At the DFT-r2SCAN level, Ir₃Ta₂Mg (space group P4/mmm, no. 123) shows an incompressibility of 206 GPa. According to DFT-r2SCAN, Sc2Ru5SiB2 (space group P4/mbm) has an incompressibility of 240 GPa. At the DFT-r2SCAN level, SnV₆Sb (space group Pm3̄, no. 200) shows an incompressibility of 181 GPa. According to DFT-r2SCAN, BaCu2Ga3 (space group Cmcm) has an incompressibility of 75 GPa.